Computed values

4H-silicon carbide, Co substituting for C (Co_C), 4H, C k site, +1 charge state, off-center Co, resembling a vacancy–interstitial pair; r²SCAN + T-matrix (remark: not checked against measurements; the defect's scattering is probably a little low; a weak resonance can come from the cell's size); resonant frequency of phonon–defect scattering 3.2 THz
cubic diamond (carbon), substitutional Nb atom (Nb_C), q = -1, 2 unpaired spins; r²SCAN + T-matrix (remark: not checked against measurements; leaves out scattering by the defect's spin or reorientation); resonant frequency of phonon–defect scattering 5.1 THz